r2SCAN meta-GGA gives substitutional Fe on the Mn site in tetragonal titanium manganese oxide (TiMnO4) [#119] (1-in-5 replacement) a unit-cell edge length a of 3.765 Å, a c-axis lattice parameter of 9.242 Å, a ⟨d⟩ from the doped site to its 6 NNs of 1.911 Å and a ΔV_atom/V_atom of 0.338 %.
r2SCAN-L predicts that substitutional S on the Se site (site 2 of 4) in 6R-tantalum diselenide [#160] (1-in-16 replacement) (remark: doubtful: it includes the strain energy of another functional's geometry) has a ΔE_sub of -0.6 eV.
GGA-PBEsol gives NiCu3 [R-3m] a DOS near EF (about ±0.2 eV) of 0.542 states/eV per atom.
AM05 gives substitutional Co on the Al site in CaF2-type platinum dialuminide (1-in-16 replacement) a DOS near EF (about ±0.4 eV) of 0.475 states/eV per atom, a spin polarization ratio near the Fermi energy of -14.26 %, a net magnetic moment of the simulation cell (spin only) of 0.901 μ_B and a highest spin magnetic moment among all atomic sites of 1.091 μ_B.
HSE06 hybrid DFT gives the tetragonal RuGeSi(001) surface [#129] (21.5 Å thick film) (remark: doubtful: it includes the strain energy of another functional's geometry) a surface energy per unit area of 1.2 J m-2.
HSE06 hybrid DFT predicts that the (11-20) face of rhombohedral Sr2CuGa intermetallic [#160] (6.5 Å thick film) has a DOS near EF (about ±0.2 eV) of 0.646 states/eV per atom.
HSE06 hybrid DFT predicts that trigonal Si5C [#164] has a DOS near EF (about ±0.4 eV) of 0.029 states/eV per atom.
optPBE-vdW predicts that V5Al3 [I-4m2] (remark: doubtful: it includes the strain energy of another functional's geometry) has an E_form of -0.2 eV atom⁻¹.
HSE06 hybrid DFT predicts that the (10-10) face of hexagonal copper gold oxide (CuAuO2) [#194] (7.7 Å thick film) has a theoretical band-gap energy of 0.0 eV.
HSE06 hybrid DFT gives substitutional I on the Se site in monoclinic Cu2HgSiSe2Te2 [#5] (1-in-8 replacement) (remark: doubtful) a ΔE_sub of 1.4 eV.
vdW-DF-C09 predicts that triclinic Ta2Ru5Al3 intermetallic [#2] has a DOS near EF (about ±0.4 eV) of 0.400 states/eV per atom.
HSE06 hybrid DFT predicts that monoclinic ordered PbHf2.5Zr0.5O7 [#6] has a theoretical band-gap energy of 4.3 eV.
HSEsol gives neutral interstitial Sc in tetragonal Y5Sc3 intermetallic [#99] (supercell of 32 atoms) a DOS near EF (about ±0.4 eV) of 1.285 states/eV per atom.
GGA-PBEsol predicts that the rhombohedral Hf2PSe(11-20) surface [#160] (3.6 Å thick film) has a surface energy per unit area of 1.3 J m-2.
PET-MAD-S 1.6 (machine-learned potential) predicts that orthorhombic ordered BaCuP0.5Sb0.25As0.25 [#44] has an E_form of -0.9 eV atom⁻¹.
r2SCAN meta-GGA gives the (100) face of orthorhombic PuAl4 intermetallic [#74] (4.4 Å thick film) (remark: not the ground state) a DOS near EF (about ±0.2 eV) of 0.805 states/eV per atom, a spin polarization ratio near the Fermi energy of 33.44 % and a highest spin magnetic moment among all atomic sites of 5.416 μ_B.
r2SCAN-L gives substitutional Si on the P site in orthorhombic HfP2S6 [#43] (1-in-8 replacement) (remark: doubtful: it includes the strain energy of another functional's geometry) a ΔE_sub of 0.2 eV.
HSE06 hybrid DFT predicts that the (11-20) surface of Ti4SnN2O [P-6m2] (6.1 Å film) has a work function of 3.5 eV.
r2SCAN meta-GGA gives Bi substituting for Te (site 1 of 6) in HgZn2Te3 [Cm] (1 in 18) a ΔE_sub of 1.6 eV.
r2SCAN meta-GGA gives Sc substituting for Ge in A15 Nb3Ge [Pm-3n] (6.25% Sc) a DOS near EF (about ±0.4 eV) of 0.979 states/eV per atom.
HSE06 hybrid DFT gives the (0001) face of rhombohedral Ti4Ir2Co intermetallic [#166] (13.8 Å thick film) a magnetization M of 0.2 μB/atom.
HSE06 hybrid DFT gives a neutral O vacancy in Na2Pd3O4 [Immm] (36-atom cell, from the pure elements) (remark: doubtful: it includes the strain energy of another functional's geometry) a defect formation enthalpy ΔHf of 3.0 eV.
r2SCAN meta-GGA predicts that neutral interstitial Cd in trigonal ordered Cd0.75Hg0.25Se0.75Te0.25 [#156] (32-atom supercell, referenced to the pure elements) has a defect formation enthalpy ΔHf of 0.6 eV.
GGA-PBEsol predicts that substitutional Te on the S site (next to 2 Ag and 2 As) in monoclinic Ag2AsS3 [#8] (1-in-15 replacement) has a ΔE_sub of 0.4 eV.
LDA+U predicts that substitutional Cu on the Ca site in alpha-calcium fluoride (1-in-8 replacement) (remark: doubtful) has a net magnetic moment of the simulation cell (spin only) of 1 μ_B and a highest spin magnetic moment among all atomic sites of 0.792 μ_B.
HSE12+SOC predicts that tetragonal ordered CaSe0.8Te0.2 [#87] has a theoretical band-gap energy of 2.9 eV.
r2SCAN meta-GGA gives the (11-20) surface of ZrTi3C2S2 [P3m1] (8.1 Å film) a DOS near EF (about ±0.2 eV) of 0.471 states/eV per atom.
PET-OMat-S+D3(BJ) (machine-learned potential) predicts that the monoclinic ordered In0.2Al0.8As0.6Sb0.4(010) surface [#8] (8.4 Å thick film) has a surface energy per unit area of 0.8 J m-2.
DFT-LDA predicts that cubic Mn2CoAl intermetallic [#216] (remark: doubtful) has a highest spin magnetic moment among all atomic sites of 2.633 μ_B.
DFT-LDA gives the (010) face of orthorhombic Ta3W2Mo3 intermetallic [#71] (6.7 Å thick film) a DOS near EF (about ±0.2 eV) of 0.967 states/eV per atom.
HSE06 hybrid DFT predicts that KBS2 [R-3c] has a theoretical largest energy gap near the Fermi level of 3.842 eV and a theoretical E_gap (HOMO-LUMO) of 3.842 eV.
GGA-PBEsol gives tetragonal Y3PdCu2 intermetallic [#123] a DOS near EF (about ±0.4 eV) of 0.734 states/eV per atom.